Computed values

a free-standing (112) film of 8 cation layers cut from tetragonal (P42/nmc) Hf0.5Zr0.5O2, indexed on a 3.6 × 3.6 × 5.2 Å cell, Hf and Zr in alternate planes, with 3 HF taken up on each face per 37 Å² cell / LDA on r²SCAN+rVV10 geometries (remark: not checked against measurements) / energy of the parent bulk crystal relative to the bulk monoclinic (P21/c) phase 84.7 meV per cation
unsupported 8-cation-layer HfO2 (112) slab cleaved from the tetragonal P42/nmc phase, indexed on a 3.6 × 3.6 × 5.2 Å cell, with 3 HCl taken up on each face per 36 Å² cell / r²SCAN on r²SCAN+rVV10 geometries (remark: not checked against measurements) / energy of the parent bulk crystal relative to the bulk monoclinic (P21/c) phase 147.5 meV per cation
free-standing (001) slab of polar orthorhombic (Pca21) ZrO2 with 6 cation layers, polar axis c, with 2 H2O taken up on each face per 27 Å² cell, faces named by its polarization as cut / HSE06 on r²SCAN+rVV10 geometries (remark: not checked against measurements) / energy of the parent bulk crystal relative to the bulk monoclinic (P21/c) phase 62.7 meV per cation